Computed values

r2SCAN+rVV10 gives monoclinic iron orthotantalate (space group P2/c, #13) an average volume per atom of 10.8 Å³ per atom.

r2SCAN+rVV10 gives monoclinic Hf3Te2S2Br4 (space group P2/m, #10) a heat of formation of -1.45 eV per atom.

r2SCAN gives tetragonal NiCuZn2 (space group P4/mmm, #123) a bulk modulus B of 149 GPa.

PBE predicts that Lu6RuTe2 (space group P-62m) has a heat of formation of -0.68 eV per atom.